{"compound": "GeScSbTe4", "system": "ultrathin sheet", "method": "DFT-HSE06", "remark": "doubtful: the step to a band edge, which was taken from another method's bands, may not hold here", "theoretical energy band gap [eV]": 0.20}
{"compound": "tetragonal lutetium tantalum oxide (LuTaO4)", "space_group": "P-4m2", "method": "GW (G0W0 from PBE)", "remark": "doubtful", "theoretical energy band gap [eV]": 2.79}